HfPtSi [Pnma], As substituting for Si, 1 in 8 by MACE-MPA-0 (machine-learned potential) → substitution energy 0.7 eV